DFT results

When TaCoAl [Imma] is calculated with r2SCAN, the mean E_vac for a set of vacancies is 2.81 eV.
When gamma2-Mn5Al8 [R3m] is calculated with r2SCAN, the mean E_vac for a set of vacancies is 0.56 eV.
When CaSb [P-62m] is calculated with r2SCAN, the mean E_vac for a set of vacancies is 1.41 eV.
We ran r2SCAN on Zr4Mn3Fe3CoRu [P3m1] and found that its mean E_vac for a set of vacancies is 2.57 eV.
We ran r2SCAN on Zr3Mo4Ge2Si2 [Immm] and found that its mean E_vac for a set of vacancies is 2.28 eV.
We ran r2SCAN on Zr3Fe5Al [P6_3/mcm] and found that its mean E_vac for a set of vacancies is 2.85 eV.
When Zr8Ni9Si7 [Cm] is calculated with r2SCAN, the mean E_vac for a set of vacancies is 1.96 eV.
When Zr5Ge3 [P63/mcm] is calculated with r2SCAN, the mean E_vac for a set of vacancies is 2.27 eV.
We ran r2SCAN on PaCo2Si2 [I4/mmm] and found that its mean E_vac for a set of vacancies is 2.64 eV.
We ran r2SCAN on gamma''-NbNi3 and found that its mean E_vac for a set of vacancies is 1.73 eV.
We ran r2SCAN on Ca2NiSi3 [P6/mmm] and found that its mean E_vac for a set of vacancies is 2.06 eV.
When BaLa4Au4 [Immm] is calculated with r2SCAN, the mean E_vac for a set of vacancies is 1.27 eV.
We ran r2SCAN on Nb2Si [P6_222] and found that its mean E_vac for a set of vacancies is 2.84 eV.
When CaY2Sb3 [Immm] is calculated with r2SCAN, the mean E_vac for a set of vacancies is 1.47 eV.
When ScTi6Ru7 [R-3] is calculated with r2SCAN, the mean E_vac for a set of vacancies is 2.93 eV.
When L10 NiCu [P4/mmm] is calculated with r2SCAN, the mean E_vac for a set of vacancies is 1.41 eV.
We ran r2SCAN on Mo3Ge5 [P-4n2] and found that its mean E_vac for a set of vacancies is 1.75 eV.
We ran r2SCAN on Th3ZrNi4 [Pmm2] and found that its mean E_vac for a set of vacancies is 1.57 eV.
We ran r2SCAN on Dy5Y3Pt2Al2 [F-43m] and found that its mean E_vac for a set of vacancies is 1.79 eV.
We ran r2SCAN+rVV10 on Zr4Sb3 [I-43d] and found that its mean E_vac for a set of vacancies is 1.31 eV.
We ran r2SCAN on Zr3FeAl5 [P-3m1] and found that its mean E_vac for a set of vacancies is 2.00 eV.
We ran r2SCAN on WMnIr2 [Pmma] and found that its mean E_vac for a set of vacancies is 2.27 eV.
We ran PBEsol on Ca2Y3Ge3 [P6_3/mcm] and found that its mean E_vac for a set of vacancies is 1.99 eV.
When HoNiSi2 [Immm] is calculated with r2SCAN, the mean E_vac for a set of vacancies is 1.41 eV.